With GGA-PBE, we obtain for Na3TaSe4 (space group I-43m) a volumetric mass density of 4.40 g cm⁻³, a formation energy ΔEcp relative to the most competing phases of -55 meV per atom and a cohesive energy of the solid of 3.71 eV per atom.